First-principles data

LaPtAu2 intermetallic (C2/c) | AM05 | DOS near EF (about ±0.2 eV) 0.422 states/eV per atom
face-centered cubic Pt | WC | DOS near EF (about ±0.2 eV) 1.841 states/eV per atom | mean magnitude of the group velocity on the Fermi surface 4.171 10⁵ m/s
RuPd3Ge4 (ruthenium palladium germanide) (Pm), (001) biaxial strain, ε = +3% | WC | DOS near EF (about ±0.2 eV) 0.432 states/eV per atom
Cu3Au-type ScIr3 | DFT-HSE06 | DOS near EF (about ±0.2 eV) 0.789 states/eV per atom | mean magnitude of the group velocity on the Fermi surface 4.581 10⁵ m/s | Voigt–Reuss–Hill shear modulus 147.0 GPa | polycrystalline Young's modulus (Hill) 373.5 GPa | second-order elastic constant C11 397.3 GPa | second-order elastic constant C12 208.0 GPa